Relaxed structures from a DFT study of F at the coincidence interface of Ru(0001) with β-Si3N4(0001)

They can include metastable forms and reference structures, such as a clean host or a free molecule. Learned potentials proposed many of the starting structures, and made any amorphous part.

A slab (FN96Ru150Si72), relaxed in r2SCAN with the first 67 atoms held:
319
Lattice="13.5215 0 0 -6.7608 11.71 0 0 0 35.77" pbc="T T F"
N 11.282 1.07 15.294
N 2.063 1.39 15.295
N 6.953 1.432 15.294
N 4.525 4.998 15.295
N 0.169 5.326 15.295
N 8.827 5.316 15.28
N -2.257 8.893 15.28
N 2.044 9.211 15.294
N 6.948 9.215 15.28
Si 5.221 1.648 15.429
Si -1.186 2.462 15.429
Si 9.543 3.704 15.356
Si -1.563 5.524 15.421
Si 5.563 6.399 15.421
Si 2.723 7.604 15.429
Si 5.194 9.401 15.356
Si -1.219 10.318 15.356
Si -4.003 11.5 15.421
N 4.496 0.027 15.486
N -2.228 3.9 15.486
N 4.488 7.787 15.486
N 9.013 0.001 16.692
Si 10.805 0.17 16.692
Si 7.971 1.469 16.692
N 8.974 2.833 16.679
N 2.252 3.904 16.69
Si 8.375 6.158 16.708
N -4.508 7.808 16.66
Si -2.761 8.08 16.708
Si 7.904 9.185 16.708
Si 1.502 10.075 16.692
N -0.181 10.261 16.679
N 4.724 10.329 16.679
Si 1.597 2.174 16.758
N -0.166 2.264 16.848
N 4.882 2.631 16.848
Si 4.079 4.202 16.758
Si 1.082 5.337 16.758
N 2.041 6.818 16.848
N -2.109 6.414 16.856
N 6.606 6.427 16.856
N -4.501 10.583 16.856
Ru -3.128 5.488 18.645
Ru 6.313 7.772 18.645
Ru -3.189 10.163 18.645
Ru 2.24 0.791 18.666
Ru -0.457 0.888 18.69
Ru 6.22 3.066 18.69
Ru 9.002 3.11 18.708
Ru 4.955 5.45 18.666
Ru 7.588 5.405 18.734
Ru -0.438 5.472 18.666
Ru -1.716 7.775 18.734
Ru 0.995 7.76 18.69
Ru -0.434 10.147 18.708
Ru -5.877 10.243 18.734
Ru 4.95 10.166 18.708
Ru 4.944 0.763 18.763
Ru 3.578 3.05 18.85
Ru -1.814 3.144 18.763
Ru 0.849 3.183 18.85
Ru 2.329 5.48 18.85
Ru -4.508 7.808 18.815
Ru 3.627 7.806 18.763
Ru 7.614 0.785 18.866
Ru 10.392 0.82 18.866
Ru 2.272 10.108 18.866
F 4.793 10.207 5.379
N -2.248 3.936 6.501
N 4.514 7.813 6.523
N -2.264 11.708 6.508
Si 5.34 9.445 6.646
N 11.201 1.136 6.731
N 2.057 1.435 6.718
N 6.962 1.411 6.709
N 4.531 4.967 6.728
N 0.223 5.321 6.712
N 8.813 5.342 6.703
N -2.263 8.864 6.702
N 2.005 9.206 6.718
N 6.969 9.253 6.726
Si 2.794 0.031 6.943
Si 5.379 1.449 6.947
Si 12.085 2.446 6.942
Si 9.575 3.952 6.931
Si -1.36 5.374 6.939
Si 2.844 7.856 6.937
Si -1.443 10.22 6.935
Si 5.305 6.358 6.957
Si 10.765 0.175 8.039
Si 7.979 1.423 8.047
Si 8.291 6.204 8.048
Si -2.762 7.994 8.05
Si 7.956 9.216 8.043
Si 1.537 10.098 8.048
N 9.006 0 8.088
Si 1.544 2.306 8.059
N 9.049 2.861 8.144
N 2.261 3.911 8.095
Si 4.014 4.1 8.059
Si 1.234 5.339 8.056
N -4.504 7.804 8.087
N -0.245 10.333 8.15
N 4.724 10.27 8.099
N 4.694 2.439 8.165
N -0.231 2.53 8.159
N -2.054 6.352 8.159
N 6.527 6.429 8.165
N 2.309 6.757 8.159
N -4.46 10.651 8.164
Si 5.253 9.44 9.534
N 4.505 0.004 9.574
N 11.29 1.009 9.574
N 1.98 1.432 9.583
N 7.004 1.478 9.576
Si 5.248 1.624 9.624
Si -1.224 2.448 9.617
Si 9.49 3.739 9.604
N -2.254 3.907 9.563
N 4.539 4.91 9.59
N 8.742 5.334 9.572
N 0.249 5.382 9.581
Si -1.508 5.526 9.618
Si 5.54 6.369 9.62
Si 2.739 7.641 9.617
N 4.505 7.812 9.569
N -2.227 8.812 9.572
N 1.979 9.234 9.578
N 7.008 9.277 9.572
Si -1.223 10.262 9.608
Si -4.032 11.543 9.619
N 9.016 0.002 11.035
Si 10.778 0.176 10.993
Si 7.979 1.429 11.001
Si 1.532 2.295 11.01
N 9.011 2.87 11.033
N 2.253 3.906 11.041
Si 4.01 4.091 11.012
Si 1.219 5.337 11.009
Si 8.292 6.2 10.996
N -4.507 7.809 11.02
Si -2.755 7.99 10.996
Si 7.973 9.238 10.991
Si 1.537 10.099 11.001
N -0.228 10.28 11.036
N 4.741 10.274 11.006
N -0.23 2.471 11.054
N 4.736 2.474 11.059
N -2.022 6.377 11.053
N 6.532 6.375 11.058
N 2.252 6.772 11.056
N -4.511 10.677 11.055
N 8.772 5.328 12.447
N -2.238 8.839 12.447
N 6.986 9.259 12.445
Si 5.222 9.421 12.443
N 4.503 0.004 12.515
N 11.291 1.027 12.453
N 2.009 1.423 12.464
N 6.985 1.457 12.456
Si 5.224 1.619 12.499
Si -1.214 2.472 12.495
Si 9.513 3.721 12.464
N -2.251 3.906 12.512
N 4.525 4.936 12.467
N 0.225 5.357 12.463
Si -1.535 5.519 12.493
Si 5.545 6.38 12.494
Si 2.749 7.62 12.496
N 4.506 7.805 12.513
N 2.007 9.226 12.456
Si -1.218 10.285 12.466
Si -4.014 11.527 12.494
N 9.014 0.001 13.933
Si 10.78 0.176 13.872
Si 7.978 1.439 13.875
Si 1.534 2.288 13.888
N 9.02 2.869 13.901
N 2.252 3.905 13.94
Si 4.011 4.092 13.889
Si 1.211 5.335 13.888
Si 8.294 6.198 13.866
N -2.031 6.38 13.948
N 6.538 6.376 13.95
N -4.509 7.809 13.909
Si -2.754 7.991 13.866
Si 7.975 9.237 13.864
Si 1.527 10.095 13.875
N -0.233 10.283 13.903
N 4.734 10.27 13.894
N -4.511 10.668 13.948
N -0.22 2.464 13.951
N 4.736 2.484 13.952
N 2.241 6.766 13.952
Ru 0.914 1.539 20.807
Ru 3.59 1.503 20.829
Ru 6.285 1.566 20.815
Ru 11.734 1.576 20.816
Ru -0.495 3.942 20.828
Ru 4.968 3.925 20.807
Ru 7.649 3.888 20.797
Ru 10.339 3.92 20.77
Ru 0.873 6.242 20.806
Ru 9.008 6.203 20.791
Ru 3.66 6.261 20.828
Ru -3.118 8.604 20.791
Ru -0.434 8.584 20.797
Ru 2.259 8.562 20.817
Ru 4.985 8.601 20.77
Ru 7.626 8.61 20.791
Ru -1.806 10.896 20.768
Ru 6.304 10.945 20.795
Ru 8.99 1.581 20.888
Ru 2.252 3.902 20.856
Ru -1.829 6.235 20.871
Ru 6.312 6.272 20.871
Ru -4.489 10.912 20.869
Ru 0.894 10.898 20.888
Ru 3.634 10.937 20.889
Ru 2.248 0.774 22.945
Ru 0.882 3.118 22.949
Ru 3.617 3.111 22.948
Ru -0.457 5.472 22.944
Ru 2.256 5.484 22.948
Ru 4.963 5.466 22.944
Ru 7.664 5.463 22.939
Ru 10.348 5.461 22.947
Ru -1.803 7.812 22.94
Ru 6.311 7.825 22.947
Ru -3.144 10.141 22.947
Ru 7.656 10.15 22.94
Ru 4.961 0.765 22.965
Ru 7.645 0.777 22.958
Ru 10.368 0.797 22.958
Ru 13.065 0.785 22.955
Ru 6.306 3.118 22.954
Ru 9.012 3.145 22.954
Ru 11.701 3.129 22.965
Ru 0.906 7.809 22.954
Ru 3.616 7.819 22.965
Ru 9.012 7.808 22.959
Ru -0.471 10.139 22.954
Ru 2.265 10.141 22.958
Ru 4.976 10.141 22.954
Ru 0.903 1.562 25.111
Ru 3.601 1.56 25.11
Ru 6.305 1.564 25.115
Ru 9.011 1.562 25.114
Ru 11.721 1.561 25.116
Ru -0.451 3.905 25.11
Ru 2.252 3.902 25.088
Ru 4.953 3.904 25.111
Ru 7.658 3.905 25.107
Ru 10.361 3.906 25.112
Ru -1.808 6.245 25.116
Ru 0.898 6.241 25.112
Ru 3.605 6.241 25.11
Ru 6.309 6.247 25.115
Ru 9.01 6.244 25.104
Ru -3.155 8.585 25.102
Ru -0.454 8.584 25.107
Ru 2.25 8.581 25.115
Ru 4.96 8.588 25.113
Ru 7.661 8.588 25.103
Ru -4.508 10.925 25.117
Ru -1.806 10.923 25.113
Ru 0.901 10.926 25.116
Ru 3.604 10.929 25.116
Ru 6.311 10.929 25.109
Ru -0.45 0.779 27.248
Ru 2.252 0.779 27.237
Ru 7.66 0.778 27.241
Ru 10.364 0.778 27.241
Ru 0.899 3.121 27.241
Ru 3.603 3.119 27.241
Ru 6.306 3.122 27.248
Ru 9.01 3.122 27.241
Ru -0.453 5.462 27.237
Ru 2.252 5.463 27.24
Ru 4.956 5.463 27.237
Ru 7.661 5.464 27.24
Ru 10.362 5.465 27.242
Ru -1.807 7.805 27.24
Ru 0.898 7.802 27.249
Ru 6.31 7.806 27.243
Ru -3.158 10.143 27.243
Ru -0.453 10.144 27.241
Ru 2.252 10.146 27.242
Ru 4.957 10.148 27.242
Ru 7.661 10.144 27.24
Ru 4.955 0.777 27.25
Ru 11.716 3.122 27.251
Ru 3.606 7.804 27.251
Ru 9.012 7.804 27.253
Ru 0.899 1.563 29.289
Ru 3.604 1.557 29.288
Ru 6.309 1.561 29.288
Ru 9.012 1.559 29.289
Ru 11.718 1.558 29.288
Ru -0.453 3.9 29.288
Ru 2.252 3.901 29.281
Ru 4.952 3.899 29.288
Ru 7.661 3.901 29.287
Ru 10.363 3.903 29.288
Ru -1.804 6.243 29.294
Ru 0.903 6.242 29.288
Ru 3.604 6.243 29.289
Ru 6.307 6.242 29.293
Ru 9.011 6.243 29.29
Ru -3.157 8.585 29.291
Ru -0.454 8.585 29.288
Ru 2.249 8.582 29.288
Ru 4.959 8.586 29.289
Ru 7.66 8.584 29.29
Ru -4.51 10.928 29.294
Ru -1.806 10.924 29.288
Ru 0.9 10.927 29.289
Ru 3.602 10.928 29.289
Ru 6.309 10.925 29.288

A slab (FN96Ru150Si72), relaxed in r2SCAN with the first 67 atoms held:
319
Lattice="13.5215 0 0 -6.7608 11.71 0 0 0 35.77" pbc="T T F"
N 11.282 1.07 15.294
N 2.063 1.39 15.295
N 6.953 1.432 15.294
N 4.525 4.998 15.295
N 0.169 5.326 15.295
N 8.827 5.316 15.28
N -2.257 8.893 15.28
N 2.044 9.211 15.294
N 6.948 9.215 15.28
Si 5.221 1.648 15.429
Si -1.186 2.462 15.429
Si 9.543 3.704 15.356
Si -1.563 5.524 15.421
Si 5.563 6.399 15.421
Si 2.723 7.604 15.429
Si 5.194 9.401 15.356
Si -1.219 10.318 15.356
Si -4.003 11.5 15.421
N 4.496 0.027 15.486
N -2.228 3.9 15.486
N 4.488 7.787 15.486
N 9.013 0.001 16.692
Si 10.805 0.17 16.692
Si 7.971 1.469 16.692
N 8.974 2.833 16.679
N 2.252 3.904 16.69
Si 8.375 6.158 16.708
N -4.508 7.808 16.66
Si -2.761 8.08 16.708
Si 7.904 9.185 16.708
Si 1.502 10.075 16.692
N -0.181 10.261 16.679
N 4.724 10.329 16.679
Si 1.597 2.174 16.758
N -0.166 2.264 16.848
N 4.882 2.631 16.848
Si 4.079 4.202 16.758
Si 1.082 5.337 16.758
N 2.041 6.818 16.848
N -2.109 6.414 16.856
N 6.606 6.427 16.856
N -4.501 10.583 16.856
Ru -3.128 5.488 18.645
Ru 6.313 7.772 18.645
Ru -3.189 10.163 18.645
Ru 2.24 0.791 18.666
Ru -0.457 0.888 18.69
Ru 6.22 3.066 18.69
Ru 9.002 3.11 18.708
Ru 4.955 5.45 18.666
Ru 7.588 5.405 18.734
Ru -0.438 5.472 18.666
Ru -1.716 7.775 18.734
Ru 0.995 7.76 18.69
Ru -0.434 10.147 18.708
Ru -5.877 10.243 18.734
Ru 4.95 10.166 18.708
Ru 4.944 0.763 18.763
Ru 3.578 3.05 18.85
Ru -1.814 3.144 18.763
Ru 0.849 3.183 18.85
Ru 2.329 5.48 18.85
Ru -4.508 7.808 18.815
Ru 3.627 7.806 18.763
Ru 7.614 0.785 18.866
Ru 10.392 0.82 18.866
Ru 2.272 10.108 18.866
N 4.504 0.002 6.499
N -2.253 3.906 6.499
N 4.506 7.806 6.499
N 11.256 1.063 6.699
N 2.05 1.436 6.705
N 6.972 1.413 6.699
N 4.492 4.963 6.705
N 0.216 5.315 6.705
N 8.809 5.338 6.693
N -2.267 8.867 6.693
N 2.051 9.238 6.699
N 6.976 9.219 6.693
Si 2.809 0.046 6.944
Si 5.39 1.449 6.945
Si 12.079 2.415 6.945
Si 9.57 3.949 6.933
Si -1.367 5.352 6.944
Si 5.316 6.315 6.944
Si 2.81 7.849 6.945
Si 5.393 9.256 6.933
Si -1.444 10.219 6.933
Si 10.762 0.187 8.048
Si 7.977 1.423 8.048
Si 8.298 6.202 8.045
Si -2.76 7.992 8.045
Si 7.98 9.23 8.045
Si 1.539 10.103 8.048
N 9.013 0.001 8.076
Si 1.538 2.298 8.057
N 9.059 2.851 8.139
N 2.252 3.905 8.085
Si 4.001 4.089 8.057
Si 1.219 5.327 8.057
N -4.508 7.808 8.07
N 4.697 10.246 8.139
N -0.239 10.326 8.139
N 4.696 2.439 8.154
N -0.238 2.521 8.154
N -2.063 6.343 8.15
N 6.522 6.423 8.15
N 2.3 6.753 8.154
N -4.462 10.658 8.15
N 4.505 0.001 9.552
N 11.294 1.003 9.568
N 1.978 1.429 9.575
N 7.005 1.476 9.568
Si 5.248 1.623 9.623
Si -1.221 2.451 9.623
Si 9.491 3.737 9.606
N -2.255 3.905 9.552
N 4.533 4.905 9.575
N 8.739 5.332 9.562
N 0.245 5.38 9.575
Si -1.512 5.526 9.62
Si 5.539 6.354 9.62
Si 2.731 7.639 9.623
N 4.507 7.807 9.552
N -2.227 8.808 9.562
N 1.98 9.235 9.568
N 7.007 9.283 9.562
Si 5.249 9.43 9.606
Si -1.222 10.257 9.606
Si -4.031 11.544 9.62
N 9.013 0.001 11.018
Si 10.769 0.186 11.004
Si 7.976 1.429 11.004
Si 1.534 2.293 11.013
N -0.229 2.47 11.049
N 4.736 2.473 11.049
N 9.012 2.868 11.026
N 2.252 3.905 11.024
Si 4.007 4.088 11.013
Si 1.216 5.333 11.013
Si 8.294 6.198 10.998
N -2.024 6.376 11.046
N 6.531 6.372 11.046
N 2.251 6.771 11.049
N -4.508 7.808 11.004
Si -2.754 7.99 10.998
Si 7.979 9.236 10.998
Si 1.534 10.099 11.004
N -0.229 10.277 11.026
N 4.736 10.279 11.026
N -4.511 10.675 11.046
N 11.289 1.031 12.449
N 6.984 1.457 12.449
N 8.771 5.327 12.44
N -2.239 8.838 12.44
N 2.007 9.226 12.449
N 6.986 9.258 12.44
N 4.503 0.003 12.496
N 2.009 1.422 12.458
Si 5.223 1.619 12.5
Si -1.212 2.475 12.5
Si 9.512 3.72 12.467
N -2.252 3.906 12.496
N 4.524 4.935 12.458
N 0.224 5.357 12.458
Si -1.535 5.52 12.496
Si 5.546 6.377 12.496
Si 2.747 7.62 12.5
N 4.506 7.804 12.496
Si 5.224 9.419 12.467
Si -1.218 10.284 12.467
Si -4.014 11.527 12.496
N 9.013 0.001 13.916
Si 10.776 0.182 13.882
Si 7.975 1.437 13.882
Si 1.538 2.287 13.895
N -0.219 2.464 13.943
N 4.736 2.485 13.943
N 9.019 2.868 13.893
N 2.252 3.905 13.923
Si 4.011 4.094 13.895
Si 1.209 5.333 13.895
Si 8.296 6.196 13.872
N -2.031 6.381 13.939
N 6.539 6.376 13.939
N 2.241 6.765 13.943
N -4.508 7.808 13.895
Si -2.753 7.993 13.872
Si 7.975 9.235 13.872
Si 1.528 10.094 13.882
N -0.233 10.283 13.893
N 4.732 10.273 13.893
N -4.511 10.667 13.939
Ru 0.915 1.538 20.808
Ru 3.591 1.502 20.83
Ru 6.286 1.565 20.814
Ru 11.733 1.576 20.816
Ru -0.495 3.941 20.829
Ru 4.968 3.925 20.807
Ru 7.648 3.887 20.795
Ru 10.34 3.919 20.769
Ru 0.873 6.241 20.807
Ru 9.009 6.203 20.79
Ru 3.662 6.26 20.829
Ru -3.117 8.602 20.79
Ru -0.434 8.583 20.795
Ru 2.259 8.562 20.816
Ru 4.985 8.599 20.769
Ru 7.626 8.609 20.79
Ru -1.807 10.896 20.767
Ru 6.304 10.945 20.794
Ru 8.991 1.578 20.89
Ru 2.252 3.901 20.853
Ru -1.827 6.235 20.874
Ru 6.311 6.271 20.874
Ru -4.489 10.911 20.871
Ru 0.894 10.898 20.888
Ru 3.634 10.936 20.889
Ru 2.248 0.773 22.946
Ru 0.883 3.117 22.949
Ru 3.618 3.11 22.949
Ru -0.456 5.47 22.945
Ru 2.256 5.483 22.948
Ru 4.963 5.464 22.945
Ru 7.666 5.46 22.938
Ru 10.346 5.458 22.945
Ru -1.801 7.811 22.942
Ru 6.311 7.824 22.948
Ru -3.143 10.139 22.946
Ru 7.656 10.149 22.94
Ru 4.962 0.764 22.965
Ru 7.645 0.776 22.958
Ru 10.369 0.796 22.958
Ru 13.065 0.783 22.954
Ru 6.307 3.117 22.955
Ru 9.012 3.145 22.953
Ru 11.701 3.127 22.966
Ru 0.906 7.808 22.952
Ru 3.616 7.819 22.963
Ru 9.013 7.806 22.96
Ru -0.47 10.137 22.955
Ru 2.265 10.139 22.956
Ru 4.976 10.139 22.955
Ru 0.902 1.561 25.112
Ru 3.603 1.559 25.11
Ru 6.307 1.563 25.113
Ru 9.012 1.56 25.115
Ru 11.721 1.561 25.114
Ru -0.453 3.902 25.107
Ru 2.253 3.899 25.086
Ru 4.957 3.902 25.109
Ru 7.657 3.903 25.112
Ru 10.364 3.905 25.117
Ru -1.807 6.242 25.117
Ru 0.899 6.239 25.11
Ru 3.607 6.24 25.108
Ru 6.31 6.245 25.116
Ru 9.011 6.244 25.108
Ru -3.156 8.581 25.1
Ru -0.453 8.582 25.105
Ru 2.251 8.578 25.113
Ru 4.961 8.587 25.111
Ru 7.663 8.584 25.1
Ru -4.507 10.922 25.117
Ru -1.807 10.922 25.111
Ru 0.902 10.925 25.114
Ru 3.605 10.928 25.114
Ru 6.313 10.928 25.108
Ru 2.253 0.777 27.235
Ru 7.66 0.777 27.241
Ru 10.366 0.777 27.241
Ru 0.898 3.122 27.244
Ru 3.606 3.12 27.243
Ru 9.011 3.112 27.234
Ru -3.153 5.468 27.236
Ru -0.452 5.458 27.238
Ru 2.253 5.46 27.236
Ru 4.957 5.459 27.238
Ru 7.656 5.467 27.234
Ru -1.808 7.805 27.241
Ru 0.899 7.801 27.247
Ru 3.606 7.803 27.249
Ru 6.313 7.805 27.243
Ru -3.156 10.139 27.245
Ru -0.453 10.143 27.237
Ru 2.253 10.144 27.24
Ru 4.96 10.147 27.238
Ru 7.661 10.139 27.243
Ru 4.959 0.775 27.253
Ru 13.07 0.777 27.251
Ru -1.8 3.119 27.267
Ru 6.303 3.118 27.264
Ru -4.508 7.807 27.268
Ru 6.305 1.55 29.29
Ru 9.012 1.519 29.283
Ru 11.724 1.546 29.291
Ru 0.9 1.559 29.287
Ru 3.604 1.554 29.287
Ru -0.439 3.898 29.29
Ru 2.254 3.9 29.282
Ru 4.941 3.896 29.289
Ru 7.675 3.905 29.287
Ru 10.351 3.908 29.287
Ru 0.903 6.24 29.288
Ru 3.605 6.242 29.288
Ru 9.013 6.224 29.293
Ru -1.771 6.262 29.288
Ru 6.275 6.261 29.288
Ru -3.149 8.591 29.293
Ru -0.453 8.582 29.287
Ru 2.251 8.582 29.285
Ru 4.959 8.582 29.288
Ru 7.654 8.592 29.292
Ru -4.509 10.928 29.292
Ru -1.805 10.922 29.29
Ru 0.902 10.925 29.288
Ru 3.602 10.926 29.288
Ru 6.31 10.922 29.289
F 9.009 4.698 30.933

A slab (FN96Ru149Si72), relaxed in r2SCAN with the first 67 atoms held:
318
Lattice="13.5215 0 0 -6.7608 11.71 0 0 0 35.77" pbc="T T F"
N 11.282 1.07 15.294
N 2.063 1.39 15.295
N 6.953 1.432 15.294
N 4.525 4.998 15.295
N 0.169 5.326 15.295
N 8.827 5.316 15.28
N -2.257 8.893 15.28
N 2.044 9.211 15.294
N 6.948 9.215 15.28
Si 5.221 1.648 15.429
Si -1.186 2.462 15.429
Si 9.543 3.704 15.356
Si -1.563 5.524 15.421
Si 5.563 6.399 15.421
Si 2.723 7.604 15.429
Si 5.194 9.401 15.356
Si -1.219 10.318 15.356
Si -4.003 11.5 15.421
N 4.496 0.027 15.486
N -2.228 3.9 15.486
N 4.488 7.787 15.486
N 9.013 0.001 16.692
Si 10.805 0.17 16.692
Si 7.971 1.469 16.692
N 8.974 2.833 16.679
N 2.252 3.904 16.69
Si 8.375 6.158 16.708
N -4.508 7.808 16.66
Si -2.761 8.08 16.708
Si 7.904 9.185 16.708
Si 1.502 10.075 16.692
N -0.181 10.261 16.679
N 4.724 10.329 16.679
Si 1.597 2.174 16.758
N -0.166 2.264 16.848
N 4.882 2.631 16.848
Si 4.079 4.202 16.758
Si 1.082 5.337 16.758
N 2.041 6.818 16.848
N -2.109 6.414 16.856
N 6.606 6.427 16.856
N -4.501 10.583 16.856
Ru -3.128 5.488 18.645
Ru 6.313 7.772 18.645
Ru -3.189 10.163 18.645
Ru 2.24 0.791 18.666
Ru -0.457 0.888 18.69
Ru 6.22 3.066 18.69
Ru 9.002 3.11 18.708
Ru 4.955 5.45 18.666
Ru 7.588 5.405 18.734
Ru -0.438 5.472 18.666
Ru -1.716 7.775 18.734
Ru 0.995 7.76 18.69
Ru -0.434 10.147 18.708
Ru -5.877 10.243 18.734
Ru 4.95 10.166 18.708
Ru 4.944 0.763 18.763
Ru 3.578 3.05 18.85
Ru -1.814 3.144 18.763
Ru 0.849 3.183 18.85
Ru 2.329 5.48 18.85
Ru -4.508 7.808 18.815
Ru 3.627 7.806 18.763
Ru 7.614 0.785 18.866
Ru 10.392 0.82 18.866
Ru 2.272 10.108 18.866
F 6.443 6.353 5.391
N 4.504 0.011 6.508
N -2.229 3.885 6.501
N 4.508 7.794 6.523
N 11.258 1.054 6.705
N 2.045 1.433 6.714
N 6.967 1.407 6.711
N 4.523 4.952 6.736
N 0.218 5.31 6.715
N 8.903 5.349 6.726
Si 5.506 6.265 6.655
N -2.264 8.876 6.703
N 2.035 9.201 6.721
N 6.971 9.275 6.712
Si 2.809 0.045 6.946
Si 5.383 1.47 6.943
Si 12.096 2.398 6.939
Si 9.594 3.927 6.93
Si -1.367 5.346 6.943
Si 5.382 9.223 6.925
Si -1.439 10.229 6.935
Si 2.852 7.837 6.957
Si 10.766 0.168 8.047
Si 7.981 1.414 8.049
Si 8.287 6.205 8.036
Si -2.761 7.991 8.044
Si 7.975 9.234 8.044
Si 1.542 10.086 8.049
Si 1.541 2.299 8.062
N 9.063 2.84 8.144
N 2.246 3.902 8.103
Si 3.999 4.116 8.054
Si 1.224 5.332 8.06
N 6.528 6.387 8.109
N -4.506 7.814 8.081
N 4.695 10.237 8.144
N -0.238 10.329 8.15
N 2.253 11.7 8.084
N 4.689 2.441 8.167
N -0.235 2.508 8.162
N -2.049 6.347 8.155
N 2.302 6.745 8.169
N -4.453 10.66 8.161
Si 5.546 6.345 9.547
N 4.508 0 9.574
N 11.294 0.999 9.573
N 1.981 1.426 9.586
N 7.006 1.473 9.575
Si 5.248 1.625 9.62
Si -1.223 2.448 9.62
Si 9.489 3.742 9.599
N -2.253 3.904 9.563
N 4.527 4.907 9.584
N 8.746 5.333 9.568
N 0.245 5.377 9.585
Si -1.51 5.526 9.618
Si 2.744 7.631 9.622
N 4.511 7.807 9.569
N -2.225 8.807 9.57
N 1.981 9.227 9.582
N 7.006 9.284 9.572
Si 5.246 9.422 9.6
Si -1.221 10.256 9.607
Si -4.026 11.542 9.623
N 9.014 -0.001 11.034
Si 10.771 0.181 11
Si 7.979 1.43 11.001
Si 1.534 2.293 11.011
N 9.013 2.868 11.031
N 2.253 3.903 11.041
Si 4.012 4.091 11.006
Si 1.219 5.333 11.011
Si 8.281 6.195 10.986
N 6.524 6.37 11.025
N 9.012 7.805 11.019
Si -2.757 7.987 10.995
Si 7.978 9.233 10.995
Si 1.536 10.095 11.002
N -0.228 10.275 11.036
N 4.737 10.278 11.033
N -0.23 2.467 11.055
N 4.737 2.472 11.057
N -2.022 6.375 11.053
N 2.252 6.768 11.061
N -4.509 10.673 11.055
N 8.766 5.327 12.443
N -2.239 8.837 12.446
N 6.986 9.258 12.446
N 4.503 0.002 12.514
N 11.289 1.03 12.454
N 2.009 1.421 12.465
N 6.985 1.456 12.455
Si 5.224 1.619 12.497
Si -1.214 2.475 12.497
Si 9.51 3.723 12.461
N -2.253 3.906 12.511
N 4.525 4.935 12.462
N 0.224 5.355 12.465
Si -1.535 5.519 12.493
Si 5.548 6.377 12.472
Si 2.75 7.618 12.498
N 4.507 7.804 12.513
N 2.007 9.225 12.458
Si 5.223 9.417 12.462
Si -1.218 10.283 12.465
Si -4.013 11.525 12.495
N 9.013 0.001 13.933
Si 10.777 0.179 13.874
Si 7.978 1.44 13.875
Si 1.536 2.288 13.888
N 9.02 2.869 13.901
N 2.253 3.905 13.939
Si 4.013 4.093 13.886
Si 1.212 5.334 13.889
Si 8.29 6.196 13.863
N -2.03 6.38 13.948
N 6.535 6.376 13.941
N -4.509 7.807 13.91
Si -2.755 7.99 13.866
Si 7.977 9.235 13.866
Si 1.526 10.094 13.875
N -0.233 10.282 13.902
N 4.733 10.272 13.901
N -4.511 10.667 13.949
N -0.22 2.464 13.951
N 4.737 2.484 13.952
N 2.241 6.765 13.953
Ru 0.915 1.537 20.806
Ru 3.591 1.503 20.828
Ru 6.286 1.567 20.817
Ru 11.734 1.575 20.816
Ru -0.494 3.941 20.828
Ru 4.969 3.925 20.806
Ru 7.649 3.886 20.795
Ru 10.339 3.919 20.77
Ru 0.874 6.241 20.805
Ru 9.008 6.202 20.79
Ru 3.662 6.259 20.828
Ru -3.119 8.601 20.793
Ru -0.434 8.583 20.796
Ru 2.262 8.56 20.82
Ru 4.986 8.599 20.77
Ru 7.627 8.608 20.79
Ru -1.805 10.895 20.768
Ru 6.304 10.944 20.796
Ru 8.99 1.58 20.888
Ru 2.253 3.901 20.856
Ru -1.83 6.234 20.869
Ru 6.313 6.27 20.884
Ru -4.489 10.91 20.868
Ru 0.893 10.896 20.887
Ru 3.635 10.935 20.888
Ru 2.249 0.772 22.943
Ru 0.884 3.117 22.947
Ru 3.619 3.108 22.948
Ru -0.456 5.471 22.942
Ru 2.256 5.483 22.947
Ru 4.963 5.463 22.946
Ru 7.665 5.459 22.941
Ru 10.349 5.46 22.946
Ru -1.802 7.81 22.941
Ru 6.312 7.824 22.948
Ru -3.144 10.138 22.947
Ru 7.658 10.149 22.941
Ru 4.964 0.763 22.965
Ru 7.645 0.775 22.958
Ru 10.37 0.795 22.957
Ru 13.066 0.782 22.954
Ru 6.307 3.116 22.969
Ru 9.013 3.142 22.953
Ru 11.702 3.127 22.963
Ru 0.908 7.808 22.954
Ru 3.616 7.816 22.979
Ru 9.013 7.805 22.973
Ru -0.471 10.136 22.954
Ru 2.266 10.138 22.958
Ru 4.976 10.14 22.955
Ru 0.907 1.559 25.107
Ru 3.603 1.558 25.106
Ru 6.308 1.562 25.12
Ru 9.013 1.559 25.111
Ru 11.721 1.557 25.111
Ru -0.449 3.905 25.105
Ru 2.253 3.9 25.089
Ru 4.953 3.908 25.109
Ru 7.663 3.91 25.105
Ru 10.362 3.904 25.113
Ru -1.806 6.242 25.114
Ru 0.901 6.239 25.11
Ru 3.613 6.235 25.11
Ru 6.311 6.245 25.123
Ru 9.006 6.237 25.102
Ru -3.154 8.582 25.108
Ru -0.452 8.583 25.105
Ru 2.254 8.578 25.12
Ru 4.969 8.583 25.112
Ru 7.657 8.583 25.1
Ru -4.506 10.921 25.113
Ru -1.803 10.92 25.11
Ru 0.901 10.922 25.113
Ru 3.607 10.926 25.112
Ru 6.313 10.925 25.11
Ru -0.448 0.784 27.236
Ru 2.26 0.772 27.235
Ru 4.957 0.773 27.248
Ru 7.662 0.774 27.238
Ru 10.361 0.772 27.239
Ru -1.797 3.115 27.241
Ru 0.894 3.114 27.23
Ru 3.6 3.115 27.239
Ru 6.308 3.127 27.245
Ru 9.018 3.118 27.24
Ru -0.45 5.466 27.236
Ru 2.249 5.454 27.239
Ru 4.997 5.479 27.242
Ru 7.627 5.481 27.245
Ru 10.37 5.456 27.241
Ru -1.804 7.802 27.239
Ru 0.899 7.8 27.248
Ru 3.614 7.796 27.248
Ru 6.312 7.764 27.245
Ru 9.008 7.798 27.25
Ru -5.86 10.148 27.24
Ru -3.154 10.141 27.241
Ru -0.451 10.141 27.25
Ru 2.253 10.144 27.241
Ru 4.961 10.151 27.241
Ru 6.312 1.547 29.293
Ru 0.904 1.555 29.283
Ru 3.629 1.591 29.285
Ru 8.992 1.592 29.285
Ru 11.717 1.551 29.283
Ru -0.45 3.904 29.284
Ru 2.233 3.883 29.273
Ru 4.922 3.874 29.269
Ru 7.695 3.876 29.269
Ru 10.386 3.885 29.28
Ru -1.848 6.239 29.291
Ru 0.952 6.238 29.286
Ru 3.568 6.221 29.268
Ru 9.053 6.223 29.27
Ru -3.146 8.589 29.296
Ru -0.452 8.581 29.289
Ru 2.243 8.589 29.294
Ru 4.959 8.62 29.269
Ru 7.664 8.62 29.27
Ru -4.53 10.887 29.29
Ru -1.802 10.921 29.289
Ru 0.9 10.923 29.289
Ru 3.628 10.886 29.285
Ru 6.312 10.947 29.279
